Simulation summary

reaction Ru(hfac)2(CO)2* → Ru(hfac)2(CO)* + CO* on Ru(0001) precovered with 5.0 H per nm², 1.59 nm² cell, hfac: hexafluoroacetylacetonate by harmonic transition-state theory on rev-vdW-DF2 (remark: this method missed its lab check on clean surfaces' barriers; the search may have missed a lower arrangement of the layer; any barrier to entering the layer is left out; may be too fast, as any rise to the separated fragments isn't counted) => log10 of the reaction probability per collision from the gas (300 °C, if the layer doesn't block it) 0.0
dissociation of adsorbed (CH3)2NNH2 to adsorbed N(CH3)2 and NH2 on the Mo(110) surface with (CH3)3CN preadsorbed at a coverage of 2.9 nm⁻², surface cell area 1.75 nm² by harmonic transition-state theory on RPBE//rev-vdW-DF2 (remark: any barrier to entering the layer is left out; may be too fast, as any rise to the separated fragments isn't counted) => log10 of the reaction probability per collision from the gas (300 °C, if the layer doesn't block it) -21.0